DFT results

With r2SCAN, we obtain for Ir$_{2}$MoIn (P4/mmm, #123) a volume-specific absorption cross-section σ$_{abs}$/V of a small sphere in H₂O (400–700 nm) of 12 μm²/μm³ and a volume-specific absorption cross-section σ$_{abs}$/V of a small sphere in H₂O (700–1350 nm) of 4.2 μm²/μm³. Calculations on MgAg4Sn (C2/m) with r2SCAN yield a volume-specific absorption cross-section σ$_{abs}$/V of a small sphere in H₂O (400–700 nm) of 15 μm²/μm³ and a volume-specific absorption cross-section σ$_{abs}$/V of a small sphere in H₂O (700–1350 nm) of 2.7 μm²/μm³. Calculations on Zr10In3Bi3 (P-62m) with r2SCAN yield a volume-specific absorption cross-section σ$_{abs}$/V of a small sphere in H₂O (400–700 nm) of 16 μm²/μm³ and a volume-specific absorption cross-section σ$_{abs}$/V of a small sphere in H₂O (700–1350 nm) of 4.6 μm²/μm³. With r2SCAN, we obtain for MgAg6Sn2 (P42/mnm) a volume-specific absorption cross-section σ$_{abs}$/V of a small sphere in H₂O (400–700 nm) of 15 μm²/μm³ and a volume-specific absorption cross-section σ$_{abs}$/V of a small sphere in H₂O (700–1350 nm) of 3.4 μm²/μm³. With r2SCAN, we obtain for ZrZn$_{7}$ (P4/mmm, #123) a volume-specific absorption cross-section σ$_{abs}$/V of a small sphere in H₂O (400–700 nm) of 8.9 μm²/μm³ and a volume-specific absorption cross-section σ$_{abs}$/V of a small sphere in H₂O (700–1350 nm) of 4.4 μm²/μm³. Calculations on Mg$_{3}$CuZn$_{2}$ (Cmcm, #63) with r2SCAN yield a volume-specific absorption cross-section σ$_{abs}$/V of a small sphere in H₂O (400–700 nm) of 7.6 μm²/μm³ and a volume-specific absorption cross-section σ$_{abs}$/V of a small sphere in H₂O (700–1350 nm) of 1.8 μm²/μm³. With r2SCAN, we obtain for Y2AlB2 (Cmmm) a volume-specific absorption cross-section σ$_{abs}$/V of a small sphere in H₂O (400–700 nm) of 12 μm²/μm³ and a volume-specific absorption cross-section σ$_{abs}$/V of a small sphere in H₂O (700–1350 nm) of 7.3 μm²/μm³. With r2SCAN, we obtain for Ba$_{2}$MgTaO$_{6}$ (Fm$\bar{3}$m, #225) a volume-specific absorption cross-section σ$_{abs}$/V of a small sphere in H₂O (400–700 nm) of 0.95 μm²/μm³ and a volume-specific absorption cross-section σ$_{abs}$/V of a small sphere in H₂O (700–1350 nm) of 10 μm²/μm³. Calculations on RhInBi (F$\bar{4}$3m, #216) with r2SCAN yield a volume-specific absorption cross-section σ$_{abs}$/V of a small sphere in H₂O (400–700 nm) of 20 μm²/μm³ and a volume-specific absorption cross-section σ$_{abs}$/V of a small sphere in H₂O (700–1350 nm) of 6.0 μm²/μm³. Calculations on Pd$_{4}$AuBi (C2/m, #12) with r2SCAN yield a volume-specific absorption cross-section σ$_{abs}$/V of a small sphere in H₂O (400–700 nm) of 18 μm²/μm³ and a volume-specific absorption cross-section σ$_{abs}$/V of a small sphere in H₂O (700–1350 nm) of 4.5 μm²/μm³. Calculations on CaAgBi$_{2}$ (P4/mmm, #123) with r²SCAN+rVV10 yield a volume-specific absorption cross-section σ$_{abs}$/V of a small sphere in H₂O (400–700 nm) of 23 μm²/μm³ and a volume-specific absorption cross-section σ$_{abs}$/V of a small sphere in H₂O (700–1350 nm) of 4.7 μm²/μm³. Calculations on Co$_{3}$Al$_{4}$ (R$\bar{3}$m, #166) with r2SCAN yield a volume-specific absorption cross-section σ$_{abs}$/V of a small sphere in H₂O (400–700 nm) of 23 μm²/μm³ and a volume-specific absorption cross-section σ$_{abs}$/V of a small sphere in H₂O (700–1350 nm) of 6.5 μm²/μm³. With r²SCAN+rVV10, we obtain for Sb$_{4}$S$_{3}$ (R$\bar{3}$m, #166) a volume-specific absorption cross-section σ$_{abs}$/V of a small sphere in H₂O (400–700 nm) of 7.1 μm²/μm³ and a volume-specific absorption cross-section σ$_{abs}$/V of a small sphere in H₂O (700–1350 nm) of 2.2 μm²/μm³. Calculations on ScMgPdZn (F$\bar{4}$3m, #216) with r2SCAN yield a volume-specific absorption cross-section σ$_{abs}$/V of a small sphere in H₂O (400–700 nm) of 30 μm²/μm³ and a volume-specific absorption cross-section σ$_{abs}$/V of a small sphere in H₂O (700–1350 nm) of 4.0 μm²/μm³. Calculations on NiPdNbTe$_{3}$ (P2$_{1}$/m, #11) with r²SCAN+rVV10 yield a volume-specific absorption cross-section σ$_{abs}$/V of a small sphere in H₂O (400–700 nm) of 13 μm²/μm³ and a volume-specific absorption cross-section σ$_{abs}$/V of a small sphere in H₂O (700–1350 nm) of 4.8 μm²/μm³. With r2SCAN, we obtain for Ti$_{6}$MoRu (I4/mmm, #139) a volume-specific absorption cross-section σ$_{abs}$/V of a small sphere in H₂O (400–700 nm) of 11 μm²/μm³ and a volume-specific absorption cross-section σ$_{abs}$/V of a small sphere in H₂O (700–1350 nm) of 5.0 μm²/μm³. With r2SCAN, we obtain for CaZnSi (P6$_{3}$/mmc, #194) a volume-specific absorption cross-section σ$_{abs}$/V of a small sphere in H₂O (400–700 nm) of 17 μm²/μm³ and a volume-specific absorption cross-section σ$_{abs}$/V of a small sphere in H₂O (700–1350 nm) of 2.6 μm²/μm³. Calculations on NiSc$_{6}$S$_{4}$ (Cmcm, #63) with r2SCAN yield a volume-specific absorption cross-section σ$_{abs}$/V of a small sphere in H₂O (400–700 nm) of 29 μm²/μm³ and a volume-specific absorption cross-section σ$_{abs}$/V of a small sphere in H₂O (700–1350 nm) of 7.1 μm²/μm³. With r²SCAN+rVV10, we obtain for BaBi3 (C2/m) a volume-specific absorption cross-section σ$_{abs}$/V of a small sphere in H₂O (400–700 nm) of 13 μm²/μm³ and a volume-specific absorption cross-section σ$_{abs}$/V of a small sphere in H₂O (700–1350 nm) of 3.5 μm²/μm³. With r2SCAN, we obtain for Zr$_{4}$RhZn (P4/mmm, #123) a volume-specific absorption cross-section σ$_{abs}$/V of a small sphere in H₂O (400–700 nm) of 13 μm²/μm³ and a volume-specific absorption cross-section σ$_{abs}$/V of a small sphere in H₂O (700–1350 nm) of 4.7 μm²/μm³. Calculations on CrB-type tantalum monoboride with r2SCAN yield a volume-specific absorption cross-section σ$_{abs}$/V of a small sphere in H₂O (400–700 nm) of 15 μm²/μm³ and a volume-specific absorption cross-section σ$_{abs}$/V of a small sphere in H₂O (700–1350 nm) of 4.6 μm²/μm³. Calculations on Ba$_{3}$AgGa$_{4}$ (Pmmn, #59) with r2SCAN yield a volume-specific absorption cross-section σ$_{abs}$/V of a small sphere in H₂O (400–700 nm) of 18 μm²/μm³ and a volume-specific absorption cross-section σ$_{abs}$/V of a small sphere in H₂O (700–1350 nm) of 5.1 μm²/μm³. Calculations on AgAu5Ge (P4/mmm) with r2SCAN yield a volume-specific absorption cross-section σ$_{abs}$/V of a small sphere in H₂O (400–700 nm) of 23 μm²/μm³ and a volume-specific absorption cross-section σ$_{abs}$/V of a small sphere in H₂O (700–1350 nm) of 3.2 μm²/μm³. With r2SCAN, we obtain for Ti$_{2}$NbMo$_{3}$ (Imma, #74) a volume-specific absorption cross-section σ$_{abs}$/V of a small sphere in H₂O (400–700 nm) of 13 μm²/μm³ and a volume-specific absorption cross-section σ$_{abs}$/V of a small sphere in H₂O (700–1350 nm) of 3.9 μm²/μm³. Calculations on La$_{4}$RhPt (P2$_{1}$/m, #11) with r2SCAN yield a volume-specific absorption cross-section σ$_{abs}$/V of a small sphere in H₂O (400–700 nm) of 22 μm²/μm³ and a volume-specific absorption cross-section σ$_{abs}$/V of a small sphere in H₂O (700–1350 nm) of 5.2 μm²/μm³. With r2SCAN, we obtain for Mg$_{4}$RhPd$_{3}$ (R$\bar{3}$m, #166) a volume-specific absorption cross-section σ$_{abs}$/V of a small sphere in H₂O (400–700 nm) of 23 μm²/μm³ and a volume-specific absorption cross-section σ$_{abs}$/V of a small sphere in H₂O (700–1350 nm) of 5.2 μm²/μm³. With r2SCAN, we obtain for Ni$_{7}$GaSb$_{2}$ (I4/mmm, #139) a volume-specific absorption cross-section σ$_{abs}$/V of a small sphere in H₂O (400–700 nm) of 21 μm²/μm³ and a volume-specific absorption cross-section σ$_{abs}$/V of a small sphere in H₂O (700–1350 nm) of 3.4 μm²/μm³. With r2SCAN, we obtain for TaFeNi$_{2}$ (P4/mmm, #123) a volume-specific absorption cross-section σ$_{abs}$/V of a small sphere in H₂O (400–700 nm) of 8.5 μm²/μm³ and a volume-specific absorption cross-section σ$_{abs}$/V of a small sphere in H₂O (700–1350 nm) of 3.2 μm²/μm³. Calculations on Ca$_{6}$RhAu$_{2}$ (P$\bar{6}$2m, #189) with r2SCAN yield a volume-specific absorption cross-section σ$_{abs}$/V of a small sphere in H₂O (400–700 nm) of 36 μm²/μm³ and a volume-specific absorption cross-section σ$_{abs}$/V of a small sphere in H₂O (700–1350 nm) of 5.9 μm²/μm³. Calculations on Sc$_{5}$Mg$_{4}$Au (P4/mmm, #123) with r2SCAN yield a volume-specific absorption cross-section σ$_{abs}$/V of a small sphere in H₂O (400–700 nm) of 24 μm²/μm³ and a volume-specific absorption cross-section σ$_{abs}$/V of a small sphere in H₂O (700–1350 nm) of 7.5 μm²/μm³. Calculations on SnTe$_{5}$ (C2/m, #12) with r²SCAN+rVV10 yield a volume-specific absorption cross-section σ$_{abs}$/V of a small sphere in H₂O (400–700 nm) of 8.3 μm²/μm³ and a volume-specific absorption cross-section σ$_{abs}$/V of a small sphere in H₂O (700–1350 nm) of 3.2 μm²/μm³. With r2SCAN, we obtain for Ca$_{3}$RhN$_{3}$ (Cmcm, #63) a volume-specific absorption cross-section σ$_{abs}$/V of a small sphere in H₂O (400–700 nm) of 6.6 μm²/μm³ and a volume-specific absorption cross-section σ$_{abs}$/V of a small sphere in H₂O (700–1350 nm) of 2.7 μm²/μm³.